Calculated properties

1. fluorinated monoclinic HfO2(-111), with 18.3 F per nm², O atom (bonded to H and C; donating an H bond to F, donating an H bond to O) of intact adsorbed hexafluoroacetylacetone (enol), coverage 0.76 per nm²: PBEsol ΔSCF on r²SCAN+rVV10 geometries (remark: its lab check passed, but had no case like this; the surface is metastable, as it has a lower form; a bond of the surface opens) binding energy E_b of the oxygen 1s level with respect to the vacuum level of the surface without adsorbates (calibrated to one measured line) 540.47 eV, O 1s BE shift from the substrate signal 2.64 eV